Computed values

B2GP-PLYP-D3(BJ)//ωB97X-D3(BJ) gives the gas-phase dissociative ionization e⁻ + W(NtBu) → W + NtBu⁺ (rearranged) + 2 e⁻ (remark: not checked against measurements; spin-contaminated; a ground state's spin is unsure) a thermochemical onset at 0 K of 11.83 eV.
r²SCAN-D4//ωB97X-D3(BJ) gives the gas-phase dissociative ionization e⁻ + AlMe(nPr) → AlMe + nPr⁺ (rearranged) + 2 e⁻ (remark: not checked against measurements) a thermochemical onset at 0 K of 9.00 eV.
PBE0-D3(BJ)//ωB97X-D3(BJ) gives the gas-phase dissociative ionization e⁻ + Sn(tBu)(NMe2)2 → Sn(tBu)(NMe2) + NMe2⁺ + 2 e⁻ (remark: not checked against measurements; a ground state's spin is unsure; the ion is taken intact, though it has a lower isomer) a thermochemical onset at 0 K of 9.86 eV.
ωB97M-V//ωB97X-D3(BJ) gives the gas-phase ion-pair formation e⁻ + SiH3(iPr-amd) → SiH3⁻ + iPr-amd⁺ (rearranged) + e⁻ (iPr-amd: N,N'-diisopropylacetamidinato) (remark: not checked against measurements) a thermochemical onset at 0 K of 7.99 eV.